Calculated properties

Formula, Symmetry, Theory, Result
orthorhombic cesium tetrafluoroantimonate, No. 55, r2SCAN, "electrons per atom (filled shells, Cs 5p) 6.0; band centre from the valence band top (filled shells, Cs 5p) -5.86 eV; electrons per atom (filled shells, Sb 5s) 1.6; band centre from the valence band top (filled shells, Sb 5s) -5.07 eV; electrons per atom (filled shells, Sb 5p) 1.2; band centre from the valence band top (filled shells, Sb 5p) -3.56 eV"
NiZn3, I4/mmm, r2SCAN, "electrons per atom (filled shells, Ni 3d) 9.1; band centre from the Fermi level (filled shells, Ni 3d) -1.87 eV; electrons per atom (filled shells, Zn 3d) 10; band centre from the Fermi level (filled shells, Zn 3d) -7.87 eV"